First-principles data

Cu (copper) (space group No. 225), In randomly substituted for Cu, mean over directions with stationary atoms, 5.8 defects for every 100 sites of the host lattice by LDA + Kubo-Greenwood on PBEsol geometries → residual resistivity 3.7 μΩ cm, residual resistivity per defect concentration 0.64 μΩ cm per % of sites
CuH on η2-CuAl(001), Al/Cu termination, axes chosen so that b < c < a by optB88-vdW//rev-vdW-DF2 (remark: the same calculation in rev-vdW-DF2 missed its lab check) → formation energy (against Cu(s) and H2(g)) -0.22 eV
gas-phase ligand-exchange reaction Hf(CH3)2F2 + Al(CH3)3 → Hf(CH3)3F + Al(CH3)2F by ωB97M-V//ωB97X-D3(BJ) (remark: not checked against measurements) → reaction enthalpy at 298 K 34.3 kJ/mol, Gibbs energy of reaction at 100 °C and 1 bar 26.8 kJ/mol, Gibbs energy of reaction at 200 °C and 1 bar 24.9 kJ/mol, Gibbs energy of reaction at 300 °C and 1 bar 23.0 kJ/mol, Gibbs energy of reaction at 400 °C and 1 bar 21.1 kJ/mol
cassiterite (tin(IV) oxide), Ga-on-Sn substitution next to the O vacancy, charge +2, spin 1/2, about Cs symmetry, nucleus: Sn with 6 O at 2.04 to 2.08 Å, 4.7 Å from the atom with the most spin by PBEsol on HSE06 geometries (remark: the isotropic part lacks core polarization) → isotropic ¹¹⁹Sn hyperfine coupling a 23.3 MHz, axial ¹¹⁹Sn hyperfine coupling b (A∥ = a + 2b) 0.32 MHz